Simulation summary

Crystal & Functional & Remark & εs \\
\hline
amorphous Si62B21Zr17 oxide & r2SCAN & a learned potential made the glass & 5.38 \\
Al-Y-Hf-O glass (cation ratio Al:Y:Hf = 52:33:15) & r2SCAN & a learned potential made the glass & 11.8 \\
amorphous Ti87La13 oxide & r2SCAN & a learned potential made the glass & 29.5 \\
Zr24.9Al12.8O48.6N13.7 glass & r2SCAN & a learned potential made the glass & 19.7 \\
Hf16Al11.6Y6.8Si5.6O37.7N22.2 glass & r2SCAN & a learned potential made the glass & 16.0 \\
amorphous As35Ge23In10Se32 & r2SCAN & a learned potential made the glass & 17.3 \\
germanium-silicon-selenium glass (25 at.% Ge, 9 at.% Si and 66 at.% Se) & r2SCAN & a learned potential made the glass & 7.31 \\
amorphous Al52Zr31Ta17 oxide & r2SCAN & a learned potential made the glass & 15.2 \\